Simulation summary

We ran optB88-vdW on neutral C at an interstitial site (C_i) in orthorhombic TiPtSi (No. 62) (24 atoms per supercell) and found that its computed gap between filled and empty levels is 0.000 eV.

When a substitutional Sc impurity at the Nb site (Sc_Nb) in fergusonite YNbO4 (No. 15) (substitution level 1/4) is calculated with DD-RSH-CAM, the computed gap between filled and empty levels is 3.853 eV, the net spin moment of the cell is 2 μB and the largest spin moment on one atom is 0.862 μB.

We ran r2SCAN+D3(BJ)-ATM on a substitutional Ge impurity at the In site (Ge_In) (5-fold site) in tetragonal CsIn3 (No. 119) (with 11.1% germanium) and found that its computed gap between filled and empty levels is 0.000 eV.

When a neutral Rh vacancy (V_Rh) in cubic YRhZn4 (No. 216) (24 atoms per supercell) is calculated with PBEsol, the computed gap between filled and empty levels is 0.000 eV.